low-density a-InGaZnO$_4$ (ρ = 5.24 g/cm³), O atom (bonded to 2 In and 2 Zn; 3.18 Å from the defect) at interstitial H (charge +1; as a hydroxyl; nearest metals Ga at 2.3 Å, Zn at 2.6 Å, Zn at 2.8 Å, Ga at 3.3 Å and In at 3.5 Å) by LAK on r2SCAN geometries (remark: such values missed their lab check; a learned potential made the glass) -> ¹⁷O NMR quadrupolar coupling parameter C_Q -1.17 MHz